{"formula": "RuCaSi", "sg": "#129", "xc": "r2SCAN", "bulk modulus [GPa]": 73}
{"formula": "MoSmO4F", "sg": "#14", "xc": "r2SCAN", "bulk modulus [GPa]": 85}
{"formula": "SrYAu2Zn2", "sg": "P-3m1", "xc": "r2SCAN", "bulk modulus [GPa]": 65}
{"formula": "MgPd3", "sg": "I4/mmm", "xc": "r2SCAN", "bulk modulus [GPa]": 143}
{"formula": "Cu2TeSe3", "sg": "#9", "xc": "r2SCAN", "bulk modulus [GPa]": 44}
{"formula": "Al3Au4AgLa2", "sg": "#115", "xc": "r2SCAN", "bulk modulus [GPa]": 98}
{"formula": "MnF3", "sg": "#2", "xc": "r2SCAN+U", "bulk modulus [GPa]": 26}
{"formula": "CoFeTi4S8", "sg": "P-1", "xc": "r2SCAN", "bulk modulus [GPa]": 75}